Computed values

Within hybrid DFT (HSE06), rhombohedral Hg2MgTe4Zn (space group R3m, #160) is found to have a calculated smallest direct gap of 0.743 eV and a hole mass (harmonic mean over directions) of 0.161 m_e.
Within QSGW, Mg3ZnO4 (space group Pm-3m) is found to have a calculated band gap of 6.22 eV.
Within DFT (PBEsol), tetragonal IrNiTiZn (space group I-4m2, #119) is found to have a density of states within about 0.2 eV of the Fermi level of 0.380 states/eV per atom, a mean Fermi velocity of 5.113 10⁵ m/s, a shear modulus (Hill average) of 78.64 GPa, a Young's modulus (Hill average) of 210.1 GPa, an elastic constant C11 of 267.9 GPa and an elastic constant C12 of 169.6 GPa.
rhombohedral CaSSrTe (space group R3m, #160) was studied in optB88-vdW, where its formation energy equals -2.17 eV per atom.